DFT results

- Au_2 on clean α-Al2O3(0001), unreacted with the surface: rev-vdW-DF2 (remark: the same calculation in r2SCAN+rVV10 missed its lab check; the flat form isn't level) energy of the heaped or upright form less the flat-lying form 0.26 eV
- adsorbate-free Si(001)-(2×1), reaction GeH3CH3(g) → GeH2CH3* + H* (dissociative adsorption) at neighbouring atoms of two dimers in one row (bare Si and bare Si), 2.36 nm² cell: transition-state theory on RPBE//r²SCAN+rVV10 (remark: r2SCAN+rVV10 missed its lab check on barriers) log10(rate/s⁻¹) per free site from the gas at 1 Torr, 400 °C -0.9, log10(rate/s⁻¹) per free site from the gas at 1 Torr, 600 °C -0.2, log10(rate/s⁻¹) per free site from the gas at 1 Torr, 800 °C 0.3, log10(rate/s⁻¹) per free site from the gas at 1 Torr, 1000 °C 0.7
- V_O defect in the interface region of a-ZrO2 on a-SiO2, 1.2 Å into the amorphous ZrO2 from interface 1, total charge 0, reaction: the O vacancy + H2 → 2 H on its cations: r2SCAN (remark: one path at one site in one model; the bonds that change differ from those named; the H2 is bound to the site; may include a change elsewhere in the stack; not checked against measurements) EIS relative to neutral site + H2(g) 0.36 eV, ETS − E(site⁰) − E(H2, gas) 0.43 eV, EFS relative to neutral site + H2(g) -1.21 eV
- hydrogenated amorphous silicon carbide (a-SiC:H, 42 at.% H, Si40C44H60 cell), one CO2 molecule, at one cell's lowest site, centred 2.25 Å from the nearest atom of the undisturbed glass, closest contact O to H 2.35 Å, at rest: r²SCAN+rVV10 (remark: the glass is a bond-switching model; for the intact gas, which may also react with the glass) q_Bader(molecule) -0.06 e, maximum bond length in the molecule 1.170 Å, maximum atomic displacement of the glass 0.12 Å, distortion energy of the glass matrix 0.06 eV
- elementary step AlF2I* → AlFI* + F* at the Al/Rh-terminated (110) surface of RhAl: rev-vdW-DF2 (remark: this method missed its lab check; a pose with a barely broken bond is lower) Ea from the adsorbed reactant 0.60 eV
- P at the Σ5 (001) twist grain boundary in fcc Ir, most stable site, one solute atom per 0.74 nm²: r2SCAN nearest Ir neighbour distance from the P solute 2.25 Å, Bader charge of the P solute 0.25 e, Voronoi polyhedral volume of the P solute atom 14.3 Å³
- wurtzite Al0.75Sc0.25N with Ga on 33.3% of the cation sites, stress-free, one quasi-random Al20Ga16Sc12N48 cell, uniform polarization reversal through the layered hexagonal structure: LDA (remark: the same calculation in r2SCAN+rVV10 missed its lab check; real films switch at far lower fields) forward-switching intrinsic Ec, from the steepest gradient of the energy–polarization path 20.0 MV/cm, homogeneous-switching coercive field from the path's steepest slope, backward 19.8 MV/cm
- added zinc atom in borosilicate glass with B:Si = 4:15, charge 0, mean over cells: r2SCAN (remark: the glass is a bond-switching model) Bader charge of zinc (Zn) at the beginning of the diffusion hop 0.08 e, M_tot (initial state of migration) 0 μB, nearest-neighbour distance of Zn in the initial state of migration 3.54 Å, glass strain energy at the initial minimum of the migration path 0.00 eV
- the reaction CH3NCH* → CH3N* + CH* on Al/Ni-terminated NiAl(110): r²SCAN+rVV10//rev-vdW-DF2 (remark: the same calculation in rev-vdW-DF2 missed its lab check) Ea from the adsorbed reactant 1.08 eV
- gas-phase dissociative ionization e⁻ + ZrCpCl → ZrCp⁺ + Cl + 2 e⁻: r²SCAN-D4//ωB97X-D3(BJ) (remark: not checked against measurements) thermochemical reaction threshold ΔE(0 K) 11.04 eV
- hafnon (HfSiO4), phosphorus atom occupying a silicon lattice site (PSi): HSE06 (remark: the host's gap may be too narrow; this method missed its lab check) charge-state transition level (+/-) referenced to the VBM 5.74 eV, charge-state transition level (+/-) under the CBM 1.48 eV
- *AlH(CH3)2 + *IrF6 → *AlH(CH3)2F + *IrF5 on the mixed Al/Ir-terminated IrAl(110) surface: rev-vdW-DF2 (remark: the barrier may be far too high, as the path may not begin at the reactant's lowest pose; the saddle is mainly another motion than the bond's breaking; further bonds break past the saddle) stretched Ir-F bond length in the TS geometry (bond breaking) 1.93 Å, transition-state Al–F distance for the bond being formed 3.19 Å, abs(ν_imag) at the TS, rigid slab 681 cm-1, transition-state net Bader charge of the adsorbate -1.79 e, ZPE(TS) − ZPE(reactant state) -0.01 eV
- interstitial N at the (113) twin grain boundary in C54-phase TiSi2, one solute atom per 0.72 nm², with a the shortest axis and c the longest: PBEsol (remark: not checked against measurements; the fracture surfaces are metastable) ΔW_sep per solute atom (Rice-Wang), as-cleaved solute site, negative for embrittlement 0.86 eV
- zb-Al0.75Sc0.25N:Lu with Lu on 8.33% of cation sites, stress-free, one quasi-random Al32Sc12Lu4N48 cell: r2SCAN (remark: not checked against measurements) unit-cell dimension a 4.556 Å
- WI4 adsorbed on W(110): optB88-vdW//rev-vdW-DF2 (remark: the same calculation in rev-vdW-DF2 missed its lab check; some starts fell apart, so it may be short-lived) adsorption energy E_ads (negative = bound) -6.91 eV, formation energy E_f with respect to solid tungsten and gaseous HI and H2 -7.41 eV
- substitutional chlorine impurity (Cl_O) in amorphous In-Ga-Zn-O of composition In:Ga:Zn = 3:2:1, at an O site originally bonded to Ga at 1.88 Å, Ga at 1.89 Å, In at 2.25 Å, In at 2.29 Å: DD-PBE0 (remark: a learned potential made the glass; not checked against measurements; one site in one model) energy change on filling the oxygen vacancy from ½Cl2 (charge 0 before and +1 after, Fermi level at the conduction band edge, negative if favourable) -0.61 eV, energy change on filling the oxygen vacancy from ½Cl2 (charge +2 before and +1 after, Fermi level at the conduction band edge, negative if favourable) -1.76 eV